Simulation summary

| formula | symmetry | method | bulk modulus B [GPa] |
|---|---|---|---|
| Y2ScAlN4 | R-3m | SevenNet-0 (machine-learned potential) | 194 |
| intermetallic Nb3Co4Al5 | Pm | SevenNet-0 (machine-learned potential) | 161 |
| gallium aluminum indium nitride (Ga3Al2InN6) | P31m | SevenNet-0+D3(BJ) (machine-learned potential) | 183 |
| cubic perovskite PbSnO3 | Pm-3m | GGA-PBEsol | 163 |